Simulation summary

## solid Ga(C6H15Sb)(tBu)3 (C6H15Sb has SMILES C[CH2][Sb]([CH2]C)[CH2]C), molecular crystal, space group P21/c, 4 formula units per primitive cell
rev-vdW-DF2 results
mass per unit volume: 1.400 g/cc
lattice parameter along the unique axis: 9.491 Å

## O2* on Ru(0001) at an acac precoverage of 2.5 nm⁻², 1.59 nm² cell, acac: acetylacetonate
rev-vdW-DF2 results
remark: an adsorbed state may be short-lived
net QTAIM charge on the adsorbate: -0.99 e
work function change upon adsorption, ΔΦ: 0.06 eV
top harmonic vibrational frequency of the adsorbed species: 625 cm^-1

## w-ZnS with a 180° domain wall on (21-30), an IDB* with a kink every 2½ cells, whose step moves those kinks, at -2% biaxial strain across the polar axis
r2SCAN+rVV10 results
remark: not checked against measurements; small changes of the gap are unreliable
calculated electronic band gap (of a single domain, on the supercell's k-mesh): 2.8 eV
calculated electronic band gap (with the walls, on the supercell's k-mesh): 2.8 eV
valence band maximum relative to that of a single domain: 0.00 eV
CBO relative to a single domain: 0.05 eV

## AlN (P6_3mc), In on Al's site at the threading edge (a-type) dislocation, Burgers vector 1/3⟨11-20⟩, line along [0001], glide plane (1-100), core structure: 4 ring, one defect per 10.0 Å of line
r2SCAN results
remark: this method missed its lab check in Si; the clean core has a lower form, which was corrected for
defect–dislocation interaction energy, attraction counted as positive, Fermi energy 0.56 eV above the valence band edge: 1.89 eV
defect–dislocation interaction energy, attraction counted as positive, Fermi energy 3.09 eV above the valence band edge: 1.89 eV

## Mo(HF)(NH) adsorbed on Mo/N-terminated β-Mo2N(001)
rev-vdW-DF2 results
remark: some starts fell apart, so it may be short-lived
nearest-neighbor distance from adsorbate Mo to surface Mo: 2.39 Å
closest N(ads)–Mo(surf) contact: 2.13 Å
Mo-F bond length of the adsorbed species: 2.22 Å
F-H bond length of the adsorbed species: 1.03 Å
Mo-N bond length of the adsorbed species: 1.93 Å
N-H bond length of the adsorbed species: 1.02 Å

## a-TiO2 with an OH site density of 4.1 sites/nm², MoOF4 adsorbed, 1.46 nm² cell
transition-state theory on rev-vdW-DF2//r2SCAN+rVV10 results
remark: not checked against measurements; one patch of a glass that a learned potential made
activation energy for molecular desorption from the Arrhenius equation at 250 °C: 1.01 eV
base-10 logarithm of the rate constant for desorption of the intact molecule in s⁻¹ at 150 °C: 6.1
base-10 logarithm of the rate constant for desorption of the intact molecule in s⁻¹ at 250 °C: 8.4
base-10 logarithm of the rate constant for desorption of the intact molecule in s⁻¹ at 350 °C: 10.0
base-10 logarithm of the rate constant for desorption of the intact molecule in s⁻¹ at 450 °C: 11.0

## an isolated pair of neutral Mg and Zr atoms, lowest electronic state found, relative to the separate atoms
scalar-relativistic MP2 results
remark: not checked against measurements
V(r = 0.6 Å): 550.0 eV
V(r = 0.7 Å): 325.4 eV
V(r = 0.8 Å): 207.3 eV
V(r = 0.9 Å): 140.2 eV
V(r = 1 Å): 97.86 eV
V(r = 1.1 Å): 67.32 eV

## gas-phase reaction SnH3(SiH3) → SnH2(SiH3) + H
PBE0-D3(BJ) results
BDE_298: 298.3 kJ mol⁻¹
reaction entropy change at 298 K, 1 bar: 126 J/(mol K)